First-principles data

## Pr-Pt-Zn compound Pr₂PtZn (space group No. 225)
r2SCAN results
bulk modulus: 77 GPa